Computed values

La4GeAs2 (I-42d), As-site P (P_As), 1 of 8 replaced; r²SCAN; substitutional energy: 0.05 eV
GaAl4As2Sb3 (I-4m2), Cd substituting for Ga, 1 in 5; r2SCAN+SOC (remark: doubtful: it includes the strain energy of another functional's geometry); substitutional energy: 0.71 eV
diaboleite (H4Pb2CuO4Cl2), Cl-site Se (Se_Cl) (1-fold site), 1 of 4 replaced; GGA-PBEsol; substitutional energy: 2.31 eV
calcium titanate-type magnesium aluminate, Al-site Se (Se_Al), 1 of 12 replaced; HSE; substitutional energy: 10.24 eV
Ca2MgZnBi4 (C2), Au substituting for Zn, 1 in 4; BLYP (remark: doubtful: it includes the strain energy of another functional's geometry); substitutional energy: -0.38 eV
reidite (ZrSiO4) (I41/a), Ti substituting for Zr, 1 in 4; HSE (remark: doubtful: it includes the strain energy of another functional's geometry); substitutional energy: 2.51 eV
SrCa2As2 (P-3m1), Mg substituting for Ca, 1 in 12; GGA-PBEsol; substitutional energy: 0.70 eV
Pb3S2Te (C2/c), Pb-site In (In_Pb) (site 1 of 2), 1 of 18 replaced; HSE (remark: doubtful); substitutional energy: 0.56 eV
Ti6Ge2Si (P31m), Si-site As (As_Si), 1 of 6 replaced; r2SCAN+SOC; substitutional energy: -0.72 eV
Zn2SnSiP4 (I-4), Si-site In (In_Si), 1 of 5 replaced; DFT-LDA (remark: doubtful: it includes the strain energy of another functional's geometry); substitutional energy: 1.08 eV
Rh3Zn (I4/mmm), Zn-site Li (Li_Zn), 1 of 8 replaced; GGA-PBEsol; substitutional energy: 0.56 eV
Mn3Ru3ZnP4 (P-6m2), P-site Se (Se_P) (9-fold site), 1 of 12 replaced; GGA-PBEsol; substitutional energy: 1.88 eV
Ag2HgSnS2Te2 (C2), As substituting for S, 1 in 8; GGA-PBEsol; substitutional energy: 0.98 eV
Nb14VPt (P4/mmm), Nb-site Ti (Ti_Nb) (site 1 of 5), 1 of 28 replaced; HSE; substitutional energy: 0.12 eV
Sr2ZnAsBi (P-1), Sr-site Cs (Cs_Sr) (3-fold site), 1 of 12 replaced; PET-MAD-S 1.6 (machine-learned potential); substitutional energy: 2.22 eV
In5GaP3As3 (Pmm2), P-site Te (Te_P) (site 3 of 3), 1 of 6 replaced; r2SCAN+SOC (remark: doubtful: it includes the strain energy of another functional's geometry); substitutional energy: 0.81 eV
MnGaGe (P4/nmm), Ga-site Li (Li_Ga), 1 of 8 replaced; GGA-PBEsol; substitutional energy: -0.22 eV
Mn2Pt9Sn (P4/mmm), Mn-site vanadium, 1 of 4 replaced; MACE-MPA-0 (machine-learned potential); substitutional energy: -0.43 eV
1T-platinum ditelluride, Te-site Ge (Ge_Te), 1 of 18 replaced; SCAN+rVV10 (remark: doubtful: it includes the strain energy of another functional's geometry); substitutional energy: 0.24 eV
Cu3AsS4 (Pmn21), As-site Pt (Pt_As), 1 of 4 replaced; SevenNet-l3i5 (machine-learned potential); substitutional energy: 0.27 eV
Hf3SnS4Se4 (P3m1), S-site Sb (Sb_S) (site 2 of 4), 1 of 12 replaced; DFT-LDA (remark: doubtful: it includes the strain energy of another functional's geometry); substitutional energy: 3.00 eV
silver indium telluride (AgInTe2) (Pna21), In-site Pb (Pb_In), 1 of 8 replaced; PET-OMat-S (machine-learned potential); substitutional energy: 0.79 eV
Ta2Co (I4/mcm), Ge substituting for Co, 1 in 8; GGA-PBEsol; substitutional energy: -0.25 eV
La2PbSnO6 (R3), O-site N (N_O) (3-fold site), 1 of 24 replaced; SevenNet-l3i5+D3(BJ) (machine-learned potential); substitutional energy: 4.07 eV